Simulation summary

BaCa2Ga (#63) was studied in r²SCAN, where its magnetization equals 0.073 T and its electron spin polarisation at εF equals 52 %.
La2In2Sn (Cmcm) was studied in r²SCAN, where its magnetization equals 0.031 T and its electron spin polarisation at εF equals 11 %.
Within r²SCAN, Ce3Y2PuS6 (#12) is found to have a magnetization of 0.095 T and an electron spin polarisation at εF of 13 %.
Fr2MoF6 (I4/mmm) was studied in r2SCAN+U, where its magnetization equals 0.12 T.